Simulation summary

r²SCAN predicts that boundary diffusion of Ta in hcp Ru along the (11$\bar{2}$1)[1$\bar{1}$00] symmetric tilt boundary (remark: this method missed its lab check) has a Ta_Ru–V_Ru pair migration barrier along [1$\bar{1}$00] of 1.61 eV and a Ta_Ru–V_Ru pair migration barrier along [11$\bar{2}$$\bar{6}$] of 1.61 eV.